r²SCAN+rVV10 run on tellurium-doped 2H-WS2 (P63/mmc) at a doping level of 3.7×10²⁰ atoms/cm³ (1% S-site substitution), bulk layered crystal, periodic neutral dopants, undoped r2SCAN+rVV10 lattice, site symmetry 3m (remark: not checked against measurements) finished: mean nearest-neighbor distance of Te = 2.692 Å, displacement of Te from the lattice site = 0.37 Å, mean nearest-neighbor distance of the replaced atom in the undoped host = 2.409 Å
r²SCAN+rVV10 run on hexagonal MoS2 (2H, P63/mmc) with 6.25% Te occupancy of the S site (2.3×10²¹ Te atoms/cm³), bulk layered crystal, periodic neutral dopants, undoped r2SCAN+rVV10 lattice, site symmetry 3m (remark: not checked against measurements) finished: mean nearest-neighbor distance of Te = 2.687 Å, displacement of Te from the lattice site = 0.29 Å, mean nearest-neighbor distance of the replaced atom in the undoped host = 2.405 Å